Calculated properties

At the DFT (r2SCAN) level, ordered GaP0.6As0.4 (space group C2) shows a volume of 21 Å³/atom.
At the hybrid DFT (HSE06) level, PtCu2Al4 (space group C2/m) shows a volume of 14 Å³/atom.